At the PBEsol level, the Si interstitial (Si_i) in zinc-blende aluminium antimonide (net charge +2 e) shows a distance from Si to Al (the 4 nearest Al) of 2.80 Å, a stretching force constant between Si and Al (the 4 nearest Al) of 1.9 eV/Å², a distance from Si to Sb (the 6 nearest Sb) of 3.08 Å and a stretching force constant between Si and Sb (the 6 nearest Sb) of 0.7 eV/Å².